Calculated properties

formula	space group	system	functional	remark	result
ZrO2	Pca21	Rh on Zr's site	DFT (r2SCAN)	the spin is unsure	number of unpaired electrons per defect of charge +3 2; number of unpaired electrons per defect of charge +2 3; number of unpaired electrons per defect of charge +1 2; number of unpaired electrons per defect of charge 0 1; number of unpaired electrons per defect of charge -1 0.0; number of unpaired electrons per defect of charge -2 1
wurtzite AlN	P63mc	La on Al's site	DFT (r2SCAN)	-	number of unpaired electrons per defect of charge +1 1; number of unpaired electrons per defect of charge 0 0.0
BN	F-43m	interstitial P	DFT (r2SCAN)	the spin is unsure; a lower state may be missing; the guest may have taken a host atom's site	number of unpaired electrons per defect of charge +3 0.0; number of unpaired electrons per defect of charge +1 0.0
cubic SrTiO3	Pm-3m	interstitial Mo	DFT (r2SCAN)	the spin is unsure; a lower state may be missing	number of unpaired electrons per defect of charge +6 0.0; number of unpaired electrons per defect of charge +5 1; number of unpaired electrons per defect of charge +2 4; number of unpaired electrons per defect of charge +1 3; on-site magnetic moment of Mo in the +5 charge state, integrated over the PAW sphere 0.70 Bohr magnetons; on-site magnetic moment of Mo in the +2 charge state, integrated over the PAW sphere 2.86 Bohr magnetons
corundum (Al₂O₃)	-	Al-site Sr (Sr_Al)	DFT (r2SCAN)	-	number of unpaired electrons per defect of charge 0 1; number of unpaired electrons per defect of charge -1 0.0
GaN	-	Ga-site Hg (Hg_Ga)	DFT (r2SCAN)	-	number of unpaired electrons per defect of charge 0 1; number of unpaired electrons per defect of charge -1 0.0; on-site magnetic moment of Hg in the 0 charge state, integrated over the PAW sphere 0.08 Bohr magnetons
4H-SiC	P6₃mc, No. 186	C-site Ir (Ir_C), at the 2a Wyckoff position with 4 Si nearest neighbours, average distance 1.89 Å	DFT (r2SCAN)	-	number of unpaired electrons per defect of charge +1 0.0; number of unpaired electrons per defect of charge 0 1; number of unpaired electrons per defect of charge -1 0.0
2H-WSe₂	-	interstitial As atom (Asᵢ)	r²SCAN+rVV10	the spin is unsure; a lower state may be missing	number of unpaired electrons per defect of charge +2 1; number of unpaired electrons per defect of charge 0 1; number of unpaired electrons per defect of charge -1 0.0; on-site magnetic moment of As in the +2 charge state, integrated over the PAW sphere 0.29 Bohr magnetons; on-site magnetic moment of As in the 0 charge state, integrated over the PAW sphere 0.00 Bohr magnetons
β-Ga₂O₃	C2/m, No. 12	Ga-site Ca (Ca_Ga), 4i site, CN = 6 (O), mean d = 2.00 Å	DFT (r2SCAN)	-	number of unpaired electrons per defect of charge 0 1; number of unpaired electrons per defect of charge -1 0.0
zinc-blende CdS	F-43m	Sn on S's site	DFT (r2SCAN)	the spin is unsure	number of unpaired electrons per defect of charge +4 0.0; number of unpaired electrons per defect of charge 0 2; number of unpaired electrons per defect of charge -1 1; on-site magnetic moment of Sn in the 0 charge state, integrated over the PAW sphere 0.54 Bohr magnetons; on-site magnetic moment of Sn in the -1 charge state, integrated over the PAW sphere 0.27 Bohr magnetons
ordered Ga₀.₁₂₅Al₀.₈₇₅N	Cm, No. 8	Al-site Co (Co_Al), chemically ordered alloy, 2a site, 4 N neighbors, mean bond length 1.90 Å	DFT (r2SCAN)	-	number of unpaired electrons per defect of charge +2 0.0; number of unpaired electrons per defect of charge 0 4; number of unpaired electrons per defect of charge -1 3; on-site magnetic moment of Co in the 0 charge state, integrated over the PAW sphere 2.85 Bohr magnetons; on-site magnetic moment of Co in the -1 charge state, integrated over the PAW sphere 2.49 Bohr magnetons
zinc-blende AlAs	F-43m	O on As's site	DFT (r2SCAN)	-	number of unpaired electrons per defect of charge +1 0.0; number of unpaired electrons per defect of charge 0 1; number of unpaired electrons per defect of charge -1 0.0